{"formula": "(11-20) delta-tungsten mononitride surface", "case": "7.1-Å-thick slab", "xc": "PBEsol", "average nearest-neighbor distance [Å]": 2.120, "vertical distance between the film's topmost and bottommost nuclei [Å]": 5.538, "shortest interatomic distance d_min [Å]": 2.079}
{"formula": "(001) Hf2Ta3 surface", "sg": "C2/m", "case": "8.7-Å-thick slab", "xc": "LDA", "average nearest-neighbor distance [Å]": 2.744, "vertical distance between the film's topmost and bottommost nuclei [Å]": 7.187, "shortest interatomic distance d_min [Å]": 2.637}